Computed values

crystal, system, method, remark, result
non-crystalline SiO2 carrying 4.1 Si-CH3 terminations per nm² of surface, "I atom (bonded to Hf; one of 4 alike) of intact adsorbed HfI4, coverage = 0.69/nm2", HSE06 ΔSCF on r²SCAN+rVV10 geometries, "its lab check passed, but had no case like this; one small patch, and a learned potential made the glass; at best metastable, as a reacted form is lower", I 3d5/2 XPS peak position on a binding-energy scale zeroed at the adsorbate-free surface's vacuum level and calibrated with one measured line 623.82 eV
Ru(0001) with a quarter monolayer of atomic oxygen adsorbed at hcp hollows in a (2×2) arrangement, "I atom (bonded to Ti, and to Ru of the surface) of intact adsorbed TiI4, coverage = 0.99/nm2", RPBE ΔSCF on r²SCAN+rVV10 geometries, "its lab check passed, but had no case like this; partly dissociated, with a bond stretched by over 18%; at best metastable, as a reacted form is lower; a bond of the surface opens", "I 3d5/2 core-level binding energy (CLBE, Fermi-level reference, aligned to one measured peak) 619.41 eV"
hydroxylated α-Al2O3(0001) surface with 15.3 bridging OH groups per nm², "I atom (bonded to Si; accepting 2 H bonds from O; one of 2 alike) of intact adsorbed SiH2I2, coverage = 0.73/nm2", HSE06 ΔSCF on r²SCAN+rVV10 geometries, "its lab check passed, but had no case like this", I 3d5/2 XPS peak position on a binding-energy scale zeroed at the adsorbate-free surface's vacuum level and calibrated with one measured line 623.24 eV